When the recoil ejection of Br from the surface of reconstructed OH-terminated amorphous InGaZnO4 surface after OH-to-Br exchange at 0.9 nm⁻² (1.16 nm² slab at 0 K, outermost Br with 1 bond to substrate In, launched at 4.526 eV along the outward normal, single run) is calculated with r²SCAN molecular dynamics (remark: a learned potential made the glass), the peak retarding force on the recoiling bromine atom is 1.56 eV/Å, the upward displacement of the Br atom at maximum force is 0.71 Å, the outgoing angle θ_out measured from the normal as the Br gets clear of the surface is 15 deg, the E∥ of Br as it clears the surface is 0.10 eV, the slab KE as Br clears the surface is 0.13 eV and the maximum atomic displacement in the slab as the Br atom clears the surface is 0.80 Å.

When the band of the C-C stretch of CH bonded to two C and Rh (mixed with the bend of CH bonded to two C and Rh; the highest in wavenumber of 3 such; 2 modes per cell) at the reacting site after the step RuCp2 → Ru(C5H5)* + C5H5* on bare Rh(111) (1.0 nm² cell) is calculated with rev-vdW-DF2 (remark: such values missed their lab check in r2SCAN+rVV10; the product may have lower forms), the intensity-weighted ⟨ν̃_harm⟩ is 1270 cm⁻¹.

When Ni at the Cu(111)/Ta2N(0001) coincidence interface (trigonal Ta2N, Ta-terminated) (area per solute 0.72 nm², supercell with 13:9 surface cells, rotation angle 13.9°, in-plane strains in Ta2N of -1.2% and -1.2%) is calculated with DFT-r2SCAN (remark: not checked against measurements; an idealized interface, with no sites tried inside the Ta2N; the conductor would break within itself first), the E_seg^FS, solute from a bulk substitutional site in Cu to the Ta2N fracture surface (negative = binding) is -0.12 eV.

We ran r²SCAN+rVV10 on Mg/W co-substituted Pca2₁ HfO2 (Mg on 6.25% of cation sites, W on 6.25% of cation sites) (relaxed lattice parameters and positions (zero stress), one Hf28Mg2W2O64 SQS, no configurational averaging) (remark: not checked against measurements) and found that its lattice parameter a is 5.223 Å, its unit-cell parameter b is 4.996 Å and its unit-cell edge c is 5.032 Å.

When one impact of a neutral 50 eV Ar atom on bare (100) face of Si0.5Ge0.5 reconstructed into a p(2×2) pattern of tilted dimers (incident at 30° from the normal, on a line that passes 1.60 Å from Ge 1.5 Å below the top and 0.75 Å from Ge 2.9 Å below the top, slab at 0 K, depths below the host's highest atom, negative above it) is calculated with r²SCAN molecular dynamics (remark: one trajectory, not a mean), the projectile depth after 26.8 fs is 1.22 Å, the projectile depth after 31.3 fs is 1.59 Å, the projectile depth after 49 fs is 1.35 Å, the projectile depth after 72 fs is 0.50 Å, the projectile depth after 103.2 fs is -1.30 Å and the projectile depth after 125.8 fs is -2.76 Å.

We ran r²SCAN+rVV10 on monoclinic HfO2 (space group P21/c) in which lanthanum substitutes for 6.25% of the cations, filling one by one consecutive cation layers normal to b of the polar phase, and 1.56% of the oxygen sites are left empty to compensate (Hf30La2O63 cell at its equilibrium lattice parameters) and found that its angle between the a and c axes of the monoclinic cell (β) is 98.6 deg and its cell volume normalized per cation site is 34.76 Å³.

When an O atom (bonded to 1 In, 1 Ga and 1 Zn at 1.84 to 2.19 Å) in amorphous 2:3:1 indium-gallium-zinc oxide (quenched sample no. 8, free of defects) is calculated with DFT-r2SCAN (remark: such values missed their lab check; a learned potential made the glass), the ¹⁷O quadrupole coupling constant (C_Q) is 4.00 MHz and the asymmetry parameter η of the electric field gradient tensor is 0.63.

When C replacing O near the interface of an amorphous Al2O3 layer on amorphous InGaZn4O7 (depth in a-InGaZn4O7 = 1.9 Å, relative to interface 1) is calculated with TASK (remark: one site in one model; a metastable level in HSE06; includes a wider rearrangement of the stack; the same calculation in HSE06 missed its lab check), the ε(+4/+3) − E_VBM, a-InGaZn4O7 is 1.19 eV and the ε(+3/+2) − E_VBM, a-InGaZn4O7 is 1.25 eV.